First-principles data

PBEsol predicts that W<sub>3</sub>Zn<sub>2</sub>CdAl<sub>6</sub> (No. 69) has a DOS near E<sub>F</sub> (about ±0.4 eV) of 0.135 states/eV per atom. r2SCAN gives ordered Ba<sub>0.75</sub>Ca<sub>0.25</sub>ZnGe (No. 12) a DOS near E<sub>F</sub> (about ±0.4 eV) of 0.247 states/eV per atom, a highest Γ-point phonon frequency of the simulation cell of 211.0 cm-1 and a mixing energy relative to BaZnGe and CaZnGe in the P63/mmc structure of 19.11 meV per atom. HSE06 gives SrPdMnGe<sub>2</sub> (No. 22) a DOS near E<sub>F</sub> (about ±0.4 eV) of 0.347 states/eV per atom, a spin polarisation near the Fermi level of 16.60 % and a maximum spin magnetic moment on a single atom of 4.301 μB. HSE06 gives Ir<sub>5</sub>Ni (No. 123) a DOS near E<sub>F</sub> (about ±0.4 eV) of 0.687 states/eV per atom. HSE06 predicts that WB2 (Cmmm) has a DOS near E<sub>F</sub> (about ±0.4 eV) of 0.373 states/eV per atom and a highest Γ-point phonon frequency of the simulation cell of 886.5 cm-1. PBEsol gives Hf3Ir6Zn2Ga (Immm) a DOS near E<sub>F</sub> (about ±0.4 eV) of 0.299 states/eV per atom, a polycrystalline shear modulus in the Voigt-Reuss-Hill approximation of 79.40 GPa, a polycrystalline Young's modulus (Hill) of 214.0 GPa, a ν (Hill average) of 0.347, a speed of sound (longitudinal, polycrystalline) of 4.457 km s⁻¹ and a v<sub>t</sub> (polycrystal) of 2.155 km s⁻¹. TM gives Ta<sub>2</sub>Co (No. 140) a DOS near E<sub>F</sub> (about ±0.4 eV) of 0.916 states/eV per atom. HISS gives In2AlGaN3Sb (Pm) a DOS near E<sub>F</sub> (about ±0.4 eV) of 0.084 states/eV per atom and a mixing energy relative to In<sub>2</sub>Ga<sub>2</sub>N<sub>3</sub>Sb and In<sub>2</sub>Al<sub>2</sub>N<sub>3</sub>Sb in the Pm structure of 12.18 meV per atom. AM05 predicts that AgCuZn<sub>2</sub> (No. 59) has a DOS near E<sub>F</sub> (about ±0.4 eV) of 0.272 states/eV per atom. r2SCAN gives Nb4SeS3 (P-6m2) a DOS near E<sub>F</sub> (about ±0.4 eV) of 0.542 states/eV per atom, a highest Γ-point phonon frequency of the simulation cell of 379.6 cm-1 and a mixing energy relative to NbS and NbSe in the P-6m2 structure of -5.609 meV per atom. AM05 gives Ca<sub>2</sub>PdZn<sub>2</sub> (No. 12) a DOS near E<sub>F</sub> (about ±0.4 eV) of 0.499 states/eV per atom. r2SCAN predicts that Ta<sub>5</sub>MoN<sub>6</sub> (No. 174) (remark: doubtful) has a DOS near E<sub>F</sub> (about ±0.4 eV) of 0.275 states/eV per atom. HSE06 gives Be<sub>5</sub>NbO<sub>6</sub> (No. 12) (remark: doubtful: a missing or small moment may come from starting with too little spin, or none) a DOS near E<sub>F</sub> (about ±0.4 eV) of 0.215 states/eV per atom. PBEsol gives CuAu-I-type MnPd ([110] axis strained uniaxially by -0.75%) a DOS near E<sub>F</sub> (about ±0.4 eV) of 0.544 states/eV per atom, a highest Γ-point phonon frequency of the simulation cell of 221.4 cm-1, a maximum spin magnetic moment on a single atom of 3.835 μB, a total energy per atom referenced to zero strain of 0.519 meV per atom and an axial stress under uniaxial loading (tensile positive) of -1.353 GPa. Measurements on unstrained MnPd (CuAuI type, P4/mmm) find an ordered moment of 4.4 μB (for Mn, 298 K, neutron diffraction). HSE06+D3(BJ) predicts that VZr2Se5S (Cm) has a DOS near E<sub>F</sub> (about ±0.4 eV) of 0.115 states/eV per atom, a spin polarisation near the Fermi level of 70.13 % and a maximum spin magnetic moment on a single atom of 1.149 μB. HISS predicts that ordered Zr<sub>4</sub>Hf<sub>0.5</sub>Ti<sub>0.5</sub>Ga (No. 139) has a DOS near E<sub>F</sub> (about ±0.4 eV) of 0.861 states/eV per atom and a mixing energy relative to Zr<sub>4</sub>TiGa and Zr<sub>4</sub>HfGa in the P4/mmm structure of 3.188 meV per atom.